DFT results

| Formula | Case | Functional | Remark | Electron affinity [eV] |
|---|---|---|---|---|
| LaOBiS2 | two-dimensional (2D) nanosheet | HSE06@PBE | - | 4.22 |
| ordered W0.5Mo0.5O3 | two-dimensional (2D) nanosheet | r2SCAN+rVV10 | doubtful | 7.14 |